First-principles data

crystal; space group; case; theory; remark; result
tin–tungsten neutral-atom pair in isolation; -; collision: head-on, energy: CM frame, electronic state: lowest found; scalar-relativistic Hartree-Fock; not checked against measurements; "distance of closest approach (at 300 eV) 0.991 Å; distance of closest approach (at 1000 eV) 0.742 Å; distance of closest approach (at 3000 eV) 0.546 Å"
B2 PdCu; Pm-3m, cubic; r²SCAN geometry; DFT (PBEsol); -; "ballistic conductance per area (across the (001) plane) 0.905 ×10¹⁵ S/m²; ballistic conductance per area (across the (110) plane) 0.801 ×10¹⁵ S/m²; ballistic conductance per area (across the (111) plane) 0.841 ×10¹⁵ S/m²"
amorphous WSi2; -; melt-quenched, atoms at rest; LDA + Kubo-Greenwood on PBEsol geometries; "the same calculation in r2SCAN missed its lab check on glasses; the true value may be far higher, owing to localization; such Si-rich glasses come out far too low; not fully relaxed; a learned potential made the glass"; residual resistivity 287 μΩ cm
cubic SrTiO3; Pm-3m; N on O's site; r2SCAN with HSE06 band edges; "a further charge may be stable; this method missed its lab check"; "highest stable charge 3 e; lowest stable charge -1 e"
HfO2; Pca21; F on O's site next to F on O's site, in its lowest form at each charge; DFT (r2SCAN); "the pair may not be bound; not checked against measurements"; "lowest principal value of the elastic dipole (positive if it expands the crystal) (charge +2, Fermi level at the valence band top) -3.5 eV; middle principal value of the elastic dipole (positive if it expands the crystal) (charge +2, Fermi level at the valence band top) 1.5 eV; highest principal value of the elastic dipole (positive if it expands the crystal) (charge +2, Fermi level at the valence band top) 7.2 eV"
amorphous InGaZnO4 (cooled at 270 K/ps); -; "In atom (with a share of the trapped electrons; neighbours O at 2.11, 2.19, 2.23 and 2.33 Å; nearest metal Ga at 2.85 Å; 2.25 Å from the defect) at an O vacancy (charge 0; the missing O was bonded to 2 In, 1 Ga and 1 Zn; nearest metals Ga at 1.5 Å, Zn at 2.2 Å, In at 2.3 Å, In at 2.8 Å and Ga at 3.3 Å)"; HSE06 on r2SCAN geometries; "such values missed their lab check, which had only other elements; a learned potential made the glass"; "quadrupole coupling C_Q of ¹¹⁵In -192 MHz; field-gradient asymmetry η 0.41"
reaction MoH2(EtCp)2(g) + 7 N2H4(g) → Mo(s) + 14 HCN(g) + 17 H2(g); -; -; ωB97M-V with measured sublimation enthalpies; this method missed its lab check; reaction enthalpy at 298 K 12.34 eV
hydroxylated α-Al2O3(0001), with 15.3 bridging OH per nm²; -; band of the O-H stretch of hydrogen-bonded OH bonded to two Al and Hf (2 modes per cell) at the reacting site after the step O-H* + HfI4 → O-HfI3* + HI, 1.4 nm² cell; DFT (PBEsol); "not checked against measurements; the product may have lower forms; rough, from few k-points"; infrared intensity (per cell, summed over both in-plane directions) 2000 km/mol
beta-Si3N4; -; Ge-for-Si substitution, charge -1, spin 1/2, about Cs symmetry, nucleus: Si with 4 N at 1.70 to 1.75 Å, 3.15 Å from the atom with the most spin; r2SCAN on HSE06 geometries; this charge is never the stable one; net spin on the atom (in its Voronoi cell) 0.009 electrons
the gas-phase ligand exchange MoCl4 + SiH2I2 → MoCl3I + SiH2ClI; -; -; PBE0-D3(BJ)//ωB97X-D3(BJ); not checked against measurements; reaction enthalpy at 298 K -19.7 kJ/mol
splitting of the silicon model compound Si(SiH3)2(OH)-SiH3 at the Si-Si bond by the F⁻ anion in water; -; 6 added explicit waters, c(etchant) = 1 mol/L, along the associative path; LC-ωPBE-D3(BJ)/SMD//B3LYP-D4; "this method missed its lab check; in ωB97M-V/SMD it lies below a neighboring minimum, so is no barrier from that side"; Gibbs energy of the third transition state relative to the separated reactants (H transfer, 25 °C) 69.8 kJ/mol
β-Ga2O3; C2/m, monoclinic; atom: O with 3 Ga at 1.84 to 1.94 Å, the lower in binding energy of 2 such; r2SCAN ΔSCF; such values missed their lab check; core-level O 1s binding-energy shift (relative to the mean over O's sites in the perfect crystal) -0.22 eV
bare W(110); -; "reaction MoF6 → MoF5* + F* at a full inhibitor layer of aniline (bound by aniline → C6H6N* + ½ H2; 2.0 per nm²), less one molecule per cell,, 1.48 nm² cell"; optB88-vdW//r2SCAN+rVV10; "not checked against measurements; other bonds change too"; reaction energy (from the separated reactants to the adsorbed products) -5.12 eV
wurtzite-type AlN with scandium substituted on 33.3% of the cation sites; -; (0001) film, biaxial strain ε = +3%, one Al32Sc16N48 quasirandom cell, no domain walls; DFT (r2SCAN); not checked against measurements; "elastic constant C11 286 GPa; elastic constant C12 130 GPa; elastic constant C13 127 GPa; elastic constant C33 144 GPa; elastic constant C44 125 GPa"
SrBi3; Pm-3m; r2SCAN structure; r2SCAN + Boltzmann transport with a constant relaxation time; "this method missed its lab check on Hall coefficients for a constant mean free path; without dispersion, so weakly bound layers or chains may lie too far apart"; ordinary weak-field Hall coefficient at 295 K (negative if electron-like) 1.03 ×10⁻¹⁰ m³/C
amorphous SiO2 terminated with free OH groups at 1.4 per nm²; -; etch step (*O)3Si(OH) + HF(g) + HF(g) → (*O)2SiF(OH) + *OH + HF(g) (HF breaking the Si-O back bond, with a second HF as the proton's relay), Si site with initial Si-O bond lengths of 1.62, 1.64, 1.64 and 1.66 Å, cleavage of the 1.66 Å bond, 1.45 nm² surface cell; rev-vdW-DF2//r2SCAN+rVV10; "not checked against measurements; one patch of a glass that a learned potential made; one site of one small amorphous model; other bonds change too; the surface is metastable, as it has a lower form"; "reaction energy (from the separated reactants to the separated products) -1.91 eV; reaction energy (from the separated reactants to the adsorbed products, before desorption) -2.47 eV; desorption energy of the gaseous product 0.56 eV"
vitreous ZrO2; -; reaction Zr-O + H2 → Zr-H + H-O of one molecule with one Zr-O bond, attack on Zr bonded to 7 O, cleaving one typical 2.02 Å bond to O that links 3 Zr, at 107° and 145° to that bond; PBE0-D3(BJ) on r2SCAN+rVV10 geometries; "not checked against measurements; a learned potential made the glass; the search is unsure in glasses with a metal"; energy of the molecule beside the bond before it reacts (relative to the free gas and the empty glass) 0.62 eV
HfZrO4; Pc; Al on Hf's site next to Al on Hf's site, polar orthorhombic phase, Hf and Zr in alternate (001) planes, charge -2, atom: Al with 6 O at 1.85 to 2.22 Å, part of the defect; PBEsol ΔSCF on r2SCAN geometries; such values missed their lab check, which had only other elements; core-level Al 2p binding-energy shift (relative to Al on Hf's site at charge -1) -0.52 eV
NiSi; Pnma, orthorhombic; Cu-for-Ni substitution; r2SCAN + defect scattering theory; not checked against measurements; "residual resistivity in the dilute limit (averaged over directions) 1.91 μΩ cm per at.%; residual resistivity in the dilute limit (along a) 1.60 μΩ cm per at.%; residual resistivity in the dilute limit (along b) 1.74 μΩ cm per at.%; residual resistivity in the dilute limit (along c) 2.39 μΩ cm per at.%"
wurtzite ZnO; P63mc, hexagonal; complex formed by a Zn vacancy and an In-for-Zn substitution, net charge -1 e; DFT (r2SCAN); such values missed their lab check, which had only other elements; "initial-state Zn 2p binding-energy shift from the perfect crystal (mean over 2 atoms 2.9 Å from the defect's centre) -0.36 eV; initial-state Zn 2p binding-energy shift from the perfect crystal (one atom 3.5 Å from the defect's centre) -0.65 eV; initial-state Zn 2p binding-energy shift from the perfect crystal (one atom 3.6 Å from the defect's centre) -0.33 eV; initial-state Zn 2p binding-energy shift from the perfect crystal (mean over 2 atoms 4.2 Å from the defect's centre) -0.69 eV; initial-state Zn 2p binding-energy shift from the perfect crystal (mean over 2 atoms 4.4 Å from the defect's centre) -0.66 eV"
surface decomposition of HCO* to CH* + O* on the Si termination of TaSi2(10-12); -; -; rev-vdW-DF2; -; "C-O distance in the transition state (breaking bond) 1.89 Å; magnitude of the transition state's imaginary frequency (rigid slab) 419 cm-1; net Bader charge on the adsorbate in the transition state -2.14 e; zero-point correction to the forward barrier -0.05 eV"
wurtzite Al0.67Sc0.33N with Lu on 2.08% of the cation sites; -; stress-free, one quasi-random Al31Sc16LuN48 cell; DFT (r2SCAN); not checked against measurements; "lattice constant a 3.277 Å; lattice constant c 5.018 Å"
interstitial H at the Al3Sc(111)/Ti(0001) coincidence interface; -; one solute per 0.87 nm² of interface, lattice-matched at 1:4 surface cells with a 0° twist, mismatch strain of -1.6% and -1.6% taken up by Ti; RPBE; "the same calculation in r2SCAN missed its lab check; an idealized interface, with no sites tried inside the Ti; the conductor would break within itself first"; Rice-Wang change in the work of separation per solute atom (negative if embrittling) (solute on the Ti fracture surface) -0.48 eV
the reaction Si3H8* → SiH3SiH2* + SiH3* on Si-terminated hexagonal MoSi2(10-11); -; -; harmonic transition-state theory on optB88-vdW//rev-vdW-DF2; "the same calculation in rev-vdW-DF2 missed its lab check on barriers; a lower path, on which other bonds change too, may exist; further bonds break past the saddle"; "log10 of the forward rate constant in s⁻¹ (200 °C) -0.7; log10 of the forward rate constant in s⁻¹ (300 °C) 1.4; log10 of the forward rate constant in s⁻¹ (400 °C) 2.9; log10 of the reaction probability per collision from the gas (300 °C) -9.7"
L21 Ni2TaGa; -; r²SCAN geometry; DFT (PBEsol); the lattice has imaginary phonons at 295 K in one or more functionals; "ballistic conductance per area (across the (001) plane) 0.585 ×10¹⁵ S/m²; ballistic conductance per area (across the (110) plane) 0.608 ×10¹⁵ S/m²; ballistic conductance per area (across the (111) plane) 0.634 ×10¹⁵ S/m²"
gas-phase reaction SnMe4 + H2S → SnMe3(SH) + CH4; -; -; ωB97M(2)//PBE0-D3(BJ); not checked against measurements; reaction enthalpy at 298 K -89.4 kJ/mol
diamond cubic Si; Fd-3m, cubic; complex formed by interstitial O and interstitial F, charge 0, spin 1/2, about Cs symmetry, nucleus: Si with 4 Si at 2.31 to 2.36 Å, 2.31 Å from the atom with the most spin, mean of 2 alike; hybrid DFT (HSE06); this charge is never the stable one; "net spin on the atom (in its Voronoi cell) 0.025 electrons; net s spin on the atom (in its PAW sphere) 0.004 electrons; net p spin on the atom (in its PAW sphere) -0.003 electrons; net d spin on the atom (in its PAW sphere) 0.004 electrons"
amorphous gallium zinc oxide with an atomic Ga:Zn ratio of 5:1; -; "O atom (bonded to 3 Ga; 3.47 Å from the defect) at an O vacancy (charge +2; the missing O was bonded to 4 Ga; nearest metals Ga at 1.9 Å, Ga at 2.1 Å, Ga at 2.2 Å, Ga at 2.4 Å and Ga at 3.6 Å)"; DFT (r2SCAN); "not checked against measurements; a learned potential made the glass; without the cell's charged background, about 0.2 eV higher per unit of positive charge; with the core hole its sign may differ"; "initial-state O 1s binding-energy shift (relative to its element's mean in the defect-free film) 0.30 eV; initial-state O 1s binding-energy shift (relative to the same atom without the defect) 0.13 eV"
gas-phase dissociation ZrCl4(thf)⁻ → ZrCl3(thf)⁻ + Cl; -; thf: tetrahydrofuran; ωB97M-V//ωB97X-D3(BJ); "not checked against measurements; a ground state's spin is unsure; spin-contaminated"; dissociation energy at 0 K 5.29 eV
Al3Zr; Pm-3m, cubic; -; r2SCAN + defect scattering theory; "not checked against measurements; this defect holds the excess only above a site fraction of about 4e-04 at 400 °C"; residual resistivity per at.% of excess Zr (dilute limit, with Zr on Al's site as the compensating defect) 18.4 μΩ cm
reaction AlH(acac)* → Al(acac)* + H* on Rh(111); -; acac: acetylacetonate; r2SCAN+rVV10//rev-vdW-DF2; "this method puts whole depositions too far uphill; the slab's lower magnetic state isn't used"; reaction energy (each species adsorbed separately) 0.06 eV
acid hydrolysis of the Si–N bond of SiF2-NH in the SiF2NH(SiH2NH)2 ring (silicon nitride cluster model) with H3O⁺ in aqueous solution; -; 3 added explicit waters, c(etchant) = 1 mol/L, along the associative path; LC-ωPBE-D3(BJ)/SMD//B3LYP-D4; this method missed its lab check; "Gibbs energy of the reactant complex relative to the separated reactants (25 °C) 39.2 kJ/mol; Gibbs energy of the first transition state relative to the separated reactants (Si-O forms, 25 °C) 60.3 kJ/mol; Gibbs energy of the first intermediate relative to the separated reactants (adduct, 25 °C) 44.5 kJ/mol; Gibbs energy of the second intermediate relative to the separated reactants (adduct, 25 °C) 47.3 kJ/mol; Gibbs energy of the third transition state relative to the separated reactants (2 H transfers, 25 °C) 53.5 kJ/mol; Gibbs energy of the third intermediate relative to the separated reactants (adduct, 25 °C) 16.2 kJ/mol"